{"formula": "monoclinic Cd2MgZn3O6", "sg": "Cm", "xc": "DFT (PBEsol)", "formation energy [eV per atom]": -1.5}